DFT results

Mn2Cu5GaAs2 (manganese copper gallium arsenide) (No. 139) by r2SCAN+rVV10 -> ρ 7.93 g/cm³, energy relative to competing phases 37 meV per atom, E_coh per atom 3.87 eV/atom, electronic DOS g(EF) 0.18 per eV per atom
FeAu3Cl6 (R-3) by r2SCAN+rVV10 -> ρ 6.25 g/cm³, energy relative to competing phases 17 meV per atom, E_coh per atom 3.06 eV/atom
TlIrF6 (thallium iridium fluoride) (No. 166) by r2SCAN meta-GGA -> ρ 6.55 g/cm³, energy relative to competing phases -46 meV per atom, E_coh per atom 3.64 eV/atom
(H3O)Na2(HSO4)(SO4)·H2O (P1) by r2SCAN meta-GGA -> ρ 2.01 g/cm³, energy relative to competing phases 22 meV per atom, E_coh per atom 3.95 eV/atom; vs expt.: NaHSO4(H2O) (phase not stated): density = 2.103 g/cm³ (monoclinic)
Rb2MnV2O7 (rubidium manganese vanadium oxide) (No. 12) by r2SCAN+U -> ρ 3.68 g/cm³, energy relative to competing phases 19 meV per atom
CsBiO2 (Pbcm) by r2SCAN+rVV10 -> ρ 6.50 g/cm³, energy relative to competing phases 43 meV per atom, E_coh per atom 3.72 eV/atom
S18Cl2 (No. 5) by r2SCAN+D4 -> ρ 1.94 g/cm³, energy relative to competing phases 34 meV per atom
Sr2CoSbO6 (No. 83) by r2SCAN meta-GGA -> ρ 6.04 g/cm³, energy relative to competing phases 44 meV per atom, E_coh per atom 5.00 eV/atom